First-principles data

PBEsol run on Mn2HfZr2S8 [C2/m] finished: DOS near EF (about ±0.4 eV) = 0.249 states/eV per atom, spin polarization near EF = 5.62 %, maximum spin magnetic moment on a single atom = 3.934 Bohr magnetons
r²SCAN run on Ca2N2Br [C2/c] finished: volume per atom = 18 Å³/atom
SevenNet-0 (machine-learned potential) run on PtRuGeSi [Pm] (remark: doubtful: it relaxed to a cell whose proportions differ from the given one's by over 8%) finished: incompressibility = 121 GPa
PET-OMAD-S (machine-learned potential) run on TiTaSi [I4/mmm] finished: Hill shear modulus = 47.50 GPa, Hill-averaged Young's modulus = 129.2 GPa, C11 = 181.8 GPa, C12 = 171.8 GPa, C13 = 92.09 GPa, C33 = 317.4 GPa
rVV10 run on SrSb4O6Br2 [I4/mmm], -0.75% biaxial strain parallel to (001) finished: energy difference ΔE with respect to the unstrained lattice = 1.123 meV/atom, mean in-plane stress σ∥ (positive = tensile) = -1.291 GPa
HSE06 run on DyNiAl2 [Cmcm] finished: net spin moment = 1.3 Bohr magnetons per atom
PET-OMat-S (machine-learned potential) run on W2RuCo5 [Amm2], -1.5% strain applied along the [010] axis finished: energy difference ΔE with respect to the unstrained lattice = 3.504 meV/atom, uniaxial stress (tension positive) = -6.205 GPa
r²SCAN run on Pb3GeHg2Te6 [Cmmm] finished: density ρ = 8.201 g cm⁻³, average distance from each atom to its closest neighbor = 3.075 Å, lattice parameter a = 6.326 Å, lattice constant b = 18.78 Å, c lattice constant = 6.343 Å, average distance from the Ge site to its 6 nearest neighbors = 3.099 Å
r²SCAN run on HfTa [Pm-3m], -2.25% biaxial strain parallel to (001) finished: DOS near EF (about ±0.2 eV) = 1.771 states/eV per atom, average band velocity magnitude at EF = 4.301 10⁵ m/s, mean in-plane stress σ∥ (positive = tensile) = -1.186 GPa
PBEsol run on CoFeAs [P4/nmm] finished: net spin moment = 0.7 Bohr magnetons per atom
SevenNet-l3i5 (machine-learned potential) run on LiVTe2 [P-6m2] finished: ω_max(Γ) of the simulation cell = 274.3 cm^-1, total energy with respect to the P63/mmc-ordered phase = 47.13 meV/atom
HSE06+D3 run on CBr3F3Ge [C2/m] finished: volume per atom = 26 Å³/atom
r²SCAN run on TiCo4Al3 [I4/mmm], at 3 GPa finished: DOS near EF (about ±0.2 eV) = 0.475 states/eV per atom, spin polarization near EF = 68.07 %, maximum spin magnetic moment on a single atom = 0.514 Bohr magnetons
HSE06 run on Ag2HgGeSe2Te2 [P1] (remark: doubtful: it includes the strain energy of another functional's geometry) finished: E_form = -0.2 eV per atom
LDA run on La2GaO2 [I4/mmm] finished: volume per atom = 21 Å³/atom
SevenNet-l3i5 (machine-learned potential) run on Pb3SnTi2O9 [P4/mmm], under 1.5 GPa finished: volume per atom = 13 Å³/atom
HSE06 run on RbPbIBr2 [Cmc2_1] finished: theoretical E_gap = 3.5 eV
mBEEF run on Rb3CoH6 [Fm-3m] finished: volume per atom = 16 Å³/atom
r²SCAN run on Ba6SnO8 [Fm-3m], -1.5% biaxial strain parallel to (001) finished: mean in-plane stress σ∥ (positive = tensile) = -2.410 GPa
EAM (force field) run on WCo5 [Cmmm], +1.2% biaxial strain parallel to (001) (remark: doubtful: it relaxed to a cell whose proportions differ from the given one's by over 8%) finished: volume per atom = 12 Å³/atom
r²SCAN run on Mg2CdZnO4 [P3m1], (0001) in-plane biaxial strain of +2.4%, no out-of-plane cell relaxation (remark: doubtful) finished: one-third of the trace of the high-frequency dielectric tensor = 3.805, polarization-averaged long-wavelength refractive index = 1.951
LDA run on As2S2Se [Immm] finished: volume per atom = 21 Å³/atom
TM run on A15 V3Pt [Pm-3n], at 4.5 GPa finished: theoretical E_gap = 0.0 eV [lab value: V3Pt (A15, Pm-3n) at ambient pressure: band gap 0 eV (a metal, no gap)]
EAM (force field) run on Ta9Cu [Cmmm] finished: volume per atom = 18 Å³/atom